Simulation summary

Formula & Symmetry & Case & Method & Remark & Result \\
\hline
Σ5 (001) twist grain boundary in rock-salt TiC & - & - & RPBE & not checked against measurements & grain boundary energy 1.664 J/m² \\
single Co atom on free-standing monolayer 1H-MoSe2 with a V_MoSe6 vacancy complex (one Mo and its six Se neighbours missing) & - & - & HSE06+rVV10 on r2SCAN+rVV10 geometries & the same calculation in r2SCAN+rVV10 missed its lab check; includes a lasting relaxation of the sheet; the empty opening is metastable & binding energy (at its deepest site, against the free atom, positive if bound) 4.59 eV; energy relative to an adatom on the pristine sheet (at its deepest site) -3.47 eV \\
an extra Li atom in hydrogenated amorphous silicon carbonitride (SiCN:H) with 39% H & - & charge 0, mean over cells & PBEsol on r2SCAN geometries & not checked against measurements; the glass is a bond-switching model; charge or spin leaves the guest in some cells & barrier to migrate 10 Å from its lowest site 1.23 eV \\
Ca2Zn3Sn6 & Cmcm & r2SCAN structure, axes c < a < b & DFT-r2SCAN & - & ballistic conductance per area (across the (111) plane) 0.254 ×10¹⁵ S/m² \\
Si & Fd-3m, No. 227 & coherent twin interface on the (111) plane, 2×10²⁰ e⁻/cm³ in the conduction band & DFT-r2SCAN & - & expansion normal to the fault 0.011 Å \\
gas-phase dissociation HfCl4(NCMe)⁻ → HfCl4⁻ + MeCN & - & NCMe: acetonitrile & ωB97M-V//ωB97X-D3(BJ) & not checked against measurements & dissociation energy at 0 K 0.77 eV \\
In-Ga-Zn oxide (amorphous, 2:2:1 metal atomic ratio) & - & O atom (bonded to 2 In, 1 Ga and 1 Zn at 1.85 to 2.35 Å), quenched, defect-free, sample ID 3 & LAK on r2SCAN geometries & such values missed their lab check; a learned potential made the glass & quadrupole coupling C_Q of ¹⁷O -1.75 MHz \\
4H-CSi & - & zirconium in an interstitial position, at the global minimum of its migration energy profile & DFT-HSE06 & not checked against measurements & relaxation volume (charge +4, Fermi level at the valence band top) 21.0 Å³; relaxation volume (charge +4, Fermi level at the conduction band bottom) 22.5 Å³ \\
GaInO4Zn & P2/m, No. 10 & osmium-on-gallium substitution, ordered cations, spin moment of 2 μB in the +3 charge state and 1 μB in the +2 charge state & DD-r2SCAN & - & transition level above valence band (+3/+2) 1.58 eV; transition level below conduction band (+3/+2) 2.50 eV \\
the gas-phase dissociation Hf(NH2)3⁻ → Hf(NH2)2 + NH2⁻ & - & - & ωB97M-V//ωB97X-D3(BJ) & not checked against measurements; the spin-orbit correction may lower a closed shell slightly too much & dissociation energy at 0 K 3.78 eV \\
wurtzite ZnO with Li on 8.33% of the cation sites and compensating vacancies on 4.17% of the O sites & - & stress-free, one quasi-random Zn44Li4O46 cell & r2SCAN+rVV10 & - & density 5.365 g/cm³; effective polar phonon frequency (perpendicular to c) 402 cm-1; effective polar phonon frequency (along c) 388 cm-1 \\
a-Al2O3 between two TiN(001) contacts (5.2 extra O/nm²) & - & O atom (bonded to 3 Al at 1.91 to 2.00 Å and 1 Ti at 2.04 Å; 2.0 Å into the amorphous Al2O3 from the electrode's outer plane) in a stack & DFT-r2SCAN & one small model of the interface; the stack has a lower, rebuilt form & Bader charge of O (ground state) -1.60 e; gain of electrons on the atom with a core hole (in the bands within about 1 eV of the Fermi level) 0.00 \\
SiICH3 adsorbed on Si-terminated t-WSi2(112) & - & - & optB88-vdW//rev-vdW-DF2 & the same calculation in rev-vdW-DF2 missed its lab check & formation energy (against CH4(g), SiH4(g), HI(g) and H2(g)) -1.49 eV \\
Ru(0001), with a full layer of H in fcc hollows & - & reaction HfCl4 → HfCl3* + Cl*, 1.01 nm² cell, gas at 10 Pa & transition-state theory on optB88-vdW//r2SCAN+rVV10 & r2SCAN+rVV10 missed its lab check on sticking probabilities; another reaction may be faster; the product can fall back, so it assumes a further step that takes 1 s & log10 of the net rate per site in s⁻¹, ignoring competing reactions (150 °C) -13.7; log10 of the net rate per site in s⁻¹, ignoring competing reactions (250 °C) -13.6; log10 of the net rate per site in s⁻¹, ignoring competing reactions (350 °C) -13.5; log10 of the net rate per site in s⁻¹, ignoring competing reactions (450 °C) -13.4 \\
ligand dissociation step Al[MeC(NiPr)2]Cl2* → AlCl2* + MeC(NiPr)2* on the Al/Ni-terminated (110) facet of NiAl & - & iPr-amd: N,N'-diisopropylacetamidinate & RPBE//rev-vdW-DF2 & - & energy of the transition state relative to the gas-phase reactant 1.45 eV \\
(-111)-oriented monoclinic ZrO2 after surface hydroxylation (4.5 × 10¹⁴ OH/cm² in bridging sites) & - & N atom (in C7H12NOZr; bonded to 2 C and Zr, and to Zr of the surface) of the adsorbed product of the step O-Zr(C5H5)(NMe2)2* + H2O → O-Zr(C5H5)(NMe2)(OH)* + HNMe2 (earlier: ZrCp(NMe2)3 binds at O-H and loses NMe2 as HNMe2), areal coverage of 0.75 per square nanometer & PBEsol ΔSCF on r2SCAN+rVV10 geometries & not checked against measurements; the product may have lower forms & core-level N 1s binding-energy shift (relative to N bonded to 2 C and Zr in gaseous ZrCp(NMe2)3) -0.29 eV \\